DFT results

Crystal  System  Functional  Remark  Result
zinc-blende ZnS(110), with one H2S for each top Zn, a third of them split into SH and H  reaction S-H* + SiMe3(NMe2) → S-SiMe3* + HNMe2 (first ligand exchange), 1.22 nm² cell  r2SCAN+rVV10  the reference surface relaxed to a lower form  product-state bond length of the newly formed Si–S bond 2.26 Å
non-crystalline SiO2 with 4.1 surface OH groups per square nanometer  reaction OH* + MeSH → SMe* + H2O (MeSH = methanethiol), surface cell area 1.45 nm²  r2SCAN+rVV10  one patch of a glass that a learned potential made; the reference surface relaxed to a lower form; the slab has a lower form  bond distance of the new Si-S bond in the final state 2.10 Å; bond distance of the new H-O bond in the final state 0.97 Å
amorphous Si2N2O surface terminated with 1.7 NH2, 3.4 OH and 3.4 NH groups per nm²  reaction NH2* + BuSH → SBu* + NH3 (BuSH = butanethiol), surface cell area 1.18 nm²  r2SCAN+rVV10  its edge-sharing tetrahedra may be unusually reactive; one patch of a glass that a learned potential made; the slab has a lower form  bond distance of the new Si-S bond in the final state 2.10 Å
Si0.5Ge0.5(100), with OH on each dimer's Si and H on its Ge, on alternate sides of the row  reaction OH* + BuSH → SBu* + H2O (BuSH = butanethiol), surface cell area 1.22 nm²  r2SCAN+rVV10  one random arrangement of the alloy  bond distance of the new Si-S bond in the final state 2.15 Å
amorphous Si3N4 with 4.3 NH2 and 4.3 NH per nm²  reaction NH2* + EtSH → SEt* + NH3 (EtSH = ethanethiol), 1.16 nm² cell  r2SCAN+rVV10  its edge-sharing tetrahedra may be unusually reactive; one patch of a glass that a learned potential made; the slab has a lower form  bond distance of the new Si-S bond in the final state 2.15 Å
(2×1)-reconstructed Si(100) with each dimer capped by one OH and one H (OH groups all on the same side of the row)  reaction OH* + BuSH → SBu* + H2O (BuSH = butanethiol), surface cell area 1.18 nm²  r2SCAN+rVV10  -  bond distance of the new Si-S bond in the final state 2.17 Å